{"compound": "ZrIn3", "space_group": "I4/mmm", "method": "r2SCAN", "c13 [GPa]": 44.35, "c33 [GPa]": 147.2, "c44 [GPa]": 52.81, "Poisson's ratio (Voigt–Reuss–Hill average)": 0.239, "longitudinal wave speed cL in a polycrystal [km/s]": 4.412, "S-wave velocity of the polycrystalline material [km/s]": 2.584}
{"compound": "Cs2ScBr5", "space_group": "P4/mmm", "method": "r2SCAN", "compression modulus [GPa]": 11}
{"compound": "thiourea phase V (CH4N2S)", "method": "DD-RSH-CAM", "theoretical energy gap [eV]": 6.47}
{"compound": "MnFe2Si", "space_group": "Pm-3m", "method": "r2SCAN", "remark": "not the ground state; doubtful", "formation energy [eV atom⁻¹]": -0.06}